Computed values

| Crystal | Case | Functional | Remark | Result |
|---|---|---|---|---|
| orthorhombic Hf0.5Zr0.5O2 MIM structure (W(001) electrodes, O excess of 6.0 atoms/nm²) | O atom (bonded to 1 W at 1.94 Å and 2 Zr at 2.13 to 2.18 Å; 3.2 Å from the defect's centre; 2.0 Å into the orthorhombic Hf0.5Zr0.5O2 from the electrode's outer plane that the polarization points towards) at interstitial N (in the electrode's outer plane that the polarization points towards) in a stack | PBEsol ΔSCF on r2SCAN geometries | atoms' shifts narrowly missed their lab check; one small model of the interface; the stack has a lower, rebuilt form; atoms move off their sites; the shift's zero is unsure by a few tenths of an eV | O 1s binding-energy shift relative to the defect-free orthorhombic Hf0.5Zr0.5O2 mean line, 3–5.5 Å from the metal interface 0.12 eV; initial-state part of the O 1s shift (relative to the mean line 3 to 5.5 Å from the metal in the orthorhombic Hf0.5Zr0.5O2 without the defect) 0.67 eV; final-state (screening) part of the O 1s shift (relative to the mean line 3 to 5.5 Å from the metal in the orthorhombic Hf0.5Zr0.5O2 without the defect) -0.55 eV |
| ZrO2/SiO2 gate stack on Si(001) | O atom (bonded to 2 Si at 1.65 to 1.66 Å with an angle of 144°; 6.9 Å from the defect's centre; 0.1 Å into the Si from the Si/SiO2 interface at the channel's upper face) at interstitial H (charge -1; 2.7 Å into the amorphous SiO2 from the SiO2/ZrO2 interface nearest the channel's upper face) in a stack | PBEsol ΔSCF on HSE06 geometries | atoms' shifts narrowly missed their lab check; one small model of the interface; includes this model's interface dipole | O 1s XPS chemical shift from the mean line inside the amorphous SiO2 on the top face of the channel in the defect-free stack -0.99 eV; initial-state component of the O 1s BE shift with respect to the mean line in the undefected amorphous SiO2 on the channel's upper face 0.05 eV; screening contribution to the O 1s CLS vs. the mean line in defect-free amorphous SiO2 on the upper face of the channel -1.04 eV |
| (001)-oriented monoclinic HfO2 between (001)-oriented Ti3AlC electrodes | O atom (bonded to 1 Al at 1.82 Å and 2 Hf at 2.06 to 2.10 Å; bonded to the added Al; 1.8 Å into the monoclinic HfO2(001) from the electrode's outer plane) at Al on Ti's site (in the electrode's outer plane) in a stack | r2SCAN ΔSCF | atoms' shifts narrowly missed their lab check; one small model of the interface; the stack's own moments are left out; the shift's zero is unsure by a few tenths of an eV | O 1s XPS chemical shift relative to the average binding energy 3–5.5 Å from the metal electrode in defect-free monoclinic HfO2(001) -0.65 eV |
| a-ZrO2 on a-Al2O3 | O atom (bonded to 3 Zr at 2.02 to 2.28 Å; 4.1 Å from the defect's centre; 5.0 Å into the amorphous ZrO2 from the other interface) at interstitial H (charge -1; 5.2 Å into the amorphous ZrO2 from the interface) in a stack | HSE06 ΔSCF | atoms' shifts narrowly missed their lab check; one small model of the interface; includes a wider rearrangement of the stack | O 1s binding energy shift relative to the average inside the defect-free amorphous ZrO2 -0.25 eV |
| aminated monoclinic HfO2(001), with 3.8 bridging NH2 and 3.8 bridging OH per nm² | O atom (bonded to N and Hf of the surface) of adsorbed atomic O, coverage 0.95 per nm² | HSE06 ΔSCF on r2SCAN+rVV10 geometries | not checked against measurements; the surface is metastable, as it has a lower form; at best metastable, as a reacted form is lower; a bond of the surface opens | XPS chemical shift of O 1s vs. O bonded to 2 H in H2O(g) -4.19 eV |
| amorphous Al2O3 on amorphous InGaZnO4 | O atom (bonded to 1 S at 1.61 Å and 2 Ga at 1.96 to 2.05 Å; bonded to the added S; 2.5 Å into the amorphous InGaZnO4 from the interface) at an O vacancy with added S (charge +6; 2.3 Å into the amorphous InGaZnO4 from the interface) in a stack | r2SCAN ΔSCF on HSE06 geometries | atoms' shifts narrowly missed their lab check; one small model of the interface; includes a wider rearrangement of the stack; an unsure alignment; atoms move off their sites; the passivant doesn't stay bonded at the defect | O 1s core-level shift relative to the same atom in the defect-free structure 3.06 eV |
| amorphous In-Ga-Zn oxide (In:Ga:Zn = 10:1:1) | O atom (of a hydroxyl; neighbours Ga at 1.86 Å (which has 5 O), In at 2.24 Å (6 O); H at 0.996 Å; 1.0 Å from the defect) at interstitial H (charge +1; as a hydroxyl; nearest metals Ga at 2.4 Å, In at 2.6 Å, In at 2.8 Å, In at 2.9 Å and Zn at 3.2 Å) | LAK ΔSCF on r2SCAN geometries | a learned potential made the glass; includes a lasting rearrangement of the glass; without the cell's charged background, about 0.2 eV higher per unit of positive charge | O 1s binding energy relative to the average for oxygen in the defect-free film 1.62 eV |
| bare GaN(10-10) surface | O atom (bonded to O, and to N of the surface) of intact adsorbed O2, θ = 1.01 nm⁻² | HSE06 ΔSCF on r2SCAN+rVV10 geometries | not checked against measurements; less sure, as electrons probably drifted into a level that the hole pulls down | XPS chemical shift of O 1s vs. O bonded to 2 H in H2O(g) -1.96 eV |
| bare In0.5Ga0.5As(110) surface | O atom (in O2; bonded to O, and to Ga of the surface) of reacted O3 (split into O2 (on As and Ga) and O (on As and Ga)), θ = 0.69 nm⁻² | PBEsol ΔSCF on r2SCAN+rVV10 geometries | not checked against measurements; the alloy is an ordered stand-in; other products may be lower; less sure, as electrons probably drifted into a level that the hole pulls down | core-level O 1s binding-energy shift relative to O bonded to 2 O in gaseous O3 -11.24 eV |
| amorphous InZnO_x (In/Zn = 1/2) | O atom (of a hydroxyl; neighbours Zn at 1.96 Å (which has 4 O), Zn at 2.18 Å (5 O), In at 2.28 Å (6 O); H at 1.000 Å; 1.0 Å from the defect) at interstitial H (charge -1; as a hydroxyl; nearest metals Zn at 2.5 Å, Zn at 2.7 Å, In at 2.8 Å, Zn at 2.8 Å and In at 3.1 Å) | LAK ΔSCF on r2SCAN geometries | a learned potential made the glass; it may ionize in a larger cell; metals trap two of the electrons, and in HSE06 such forms are almost never as stable as charge +1; includes a lasting rearrangement of the glass; without the cell's charged background, about 0.2 eV higher per unit of positive charge | O 1s binding energy relative to the average for oxygen in the defect-free film 1.34 eV |
| low-density a-InGaZnO4 model with ρ = 4.75 g·cm⁻³ | O atom (of those within 4 Å) whose 1s level changes most at an O vacancy (charge 0) | LAK ΔSCF on r2SCAN geometries | not checked against measurements; a learned potential made the glass; some sites aren't minima in HSE06; some sites include a lasting rearrangement of the glass | mean O 1s core-level binding-energy shift over 32 sites (relative to the O mean in the defect-free film) -0.20 eV; O 1s core-level binding energy shift relative to the O average in the defect-free film (minimum over 32 sites) -1.04 eV; XPS binding-energy shift of O 1s from the oxygen average in the defect-free film (highest value among 32 sites) 0.64 eV; O 1s ΔBE spread (1σ over 32 sites) 0.46 eV |
| W(110) (clean surface) | O atom (bonded to N, and to W of the surface) of intact adsorbed N2O, θ = 0.88 nm⁻² | PBEsol ΔSCF on r2SCAN+rVV10 geometries | not checked against measurements; at best metastable, as a reacted form is lower | BE(O 1s) + Φ(adsorbate-free surface) − BE(O 1s, O bonded to N in N2O gas) -6.03 eV |